Ta2Nb2Ru5Co [Cm, monoclinic] (Cm site ordering, fraction of unlike pairs = 60%) was studied in HSE06 (remark: doubtful: it includes the strain energy of another functional's geometry), where its energy difference ΔE with respect to the Cm arrangement having 80% dissimilar-atom pairs equals 0.356 meV/atom.